DFT results

Within DFT-r2SCAN, a pair of substitutional magnesium (replacing molybdenum) and interstitial nitrogen atoms in Mo (space group Im-3m) (108-atom host supercell) is found to have a Mg-N distance (in the most stable configuration found) of 1.91 Å.